hybrid DFT (HSE06) run on V2SnHf2Se10 [P-3m1] finished: calculated bandgap = 0.0 eV
DFT (r2SCAN) run on Ni4CuCo3 [Cm], (001) in-plane biaxial strain of -1.5% finished: lattice parameter a = 15.99 Å, unit cell dimension b = 2.411 Å, lattice constant c = 4.393 Å, volumetric mass density = 9.378 g/cc, ⟨dNN⟩ = 2.404 Å, shortest Co–X distance (X in the first shell) = 2.384 Å
DFT (PBEsol) run on strontium pyrotantalate [C2/m] finished: calculated minimum vertical band gap = 4.582 eV [observed: Sr2Ta2O7 (Cmcm): band gap = 4.6 eV (powder)]
DFT (r2SCAN) run on ordered Zr0.75Ti0.25Se2 [Cmmm], uniaxial [010] strain of +1.5% finished: E(ε) − E(0) = 2.208 meV atom⁻¹, uniaxial tensile stress (negative in compression) = 1.879 GPa
MVS run on CoNiGa2 [P4mm] finished: density of states within about 0.4 eV of the Fermi energy = 0.503 states/eV per atom
DFT (r2SCAN) run on Ti3Pb [Cmcm] finished: lattice parameter a = 5.799 Å, unit cell dimension b = 10.60 Å, lattice constant c = 4.785 Å, volumetric mass density = 7.922 g/cc, ⟨dNN⟩ = 2.825 Å
DFT (r2SCAN) run on Sc6SnGeTe4 [C2/m] finished: average of the 6 shortest interatomic distances from the Te site = 2.990 Å
evGW0@r2SCAN run on SNF [P-421c] finished: strong-absorption edge at α = 10 × 10⁴ cm⁻¹ = 6.848 eV, power reflection coefficient at 589 nm = 7.557 %, refractive index at 589 nm = 1.758, imaginary part of the refractive index at 589 nm = 0.000, refractive index at 193 nm = 2.179, imaginary part of the refractive index at 193 nm = 0.001
WC run on Sc5SeTe4 [R-3m] finished: density of states within about 0.2 eV of the Fermi energy = 0.744 states/eV per atom
DFT (r2SCAN) run on stannite copper cadmium germanium selenide, (100) in-plane biaxial strain of -3% finished: E(ε) − E(0) = 9.436 meV atom⁻¹, average in-plane normal stress (+ tensile, − compressive) = -2.150 GPa
TM run on B2 TiRh finished: density of states within about 0.2 eV of the Fermi energy = 1.423 states/eV per atom, average band velocity magnitude at EF = 3.448 10⁵ m/s
MACE-MPA-0 (machine-learned potential) run on AlCrMo4N2 [P-6m2] (remark: doubtful: it relaxed to a cell whose proportions differ from the given one's by over 8%) finished: mean atomic volume = 13 Å^3/atom
SevenNet-0 (machine-learned potential) run on copper(I) hexafluoroantimonate [P3m1] finished: E − E(R-3 ordering) = 27.53 meV atom⁻¹
PET-OMat-S (machine-learned potential) run on TaZr4C5 [I4/m] finished: G_VRH = 167.3 GPa, Hill Young's modulus EH = 406.2 GPa, elastic stiffness coefficient c11 = 483.2 GPa, elastic stiffness coefficient c12 = 121.0 GPa, elastic stiffness coefficient c13 = 106.7 GPa, elastic stiffness coefficient c33 = 494.4 GPa
r2SCAN+D3(BJ) run on C28H22O2S4 [P21/c], P = 1 GPa finished: calculated bandgap = 1.1 eV
hybrid DFT (HSE06) run on CuNi5 [P-6m2] finished: magnetic moment per atom = 0.7 μB per atom
DFT (PBEsol) run on Nb17O47 [P2/m], fixed W17O47 cell finished: ⟨dNN⟩ = 1.905 Å, avg. 1NN shell distance (Nb site) = 1.957 Å
DFT (r2SCAN) run on ordered MgCd0.25Hg0.75LaIn [P-43m] finished: formation enthalpy = -0.5 eV per atom
HSE06+D3 run on C2H8N2 [P21/c], P = 3 GPa finished: maximum distance from C to its first-shell neighbors = 1.093 Å, volume strain εV = -13.97 %
DFT (PBEsol) run on PdNi2B [Cmcm], +1% biaxial strain in the (001) plane, other dimensions held finished: calculated bandgap = 0.0 eV
MS0 run on CrOF2 [P4/mmm] (remark: not the ground state) finished: density of states within about 0.2 eV of the Fermi energy = 0.148 states/eV per atom, spin polarisation of the electronic states near the Fermi level = 100 %, highest spin magnetic moment among all atomic sites = 2.183 μB
SevenNet-l3i5 (machine-learned potential) run on AlCdCuO3 [Cm] finished: mean atomic volume = 13 Å^3/atom
SOGGA run on NbTi2S3Te3 [P3m1] finished: calculated bandgap = 0.0 eV
EAM (force field) run on Fe2PdPt6 [C2/m] finished: incompressibility = 274 GPa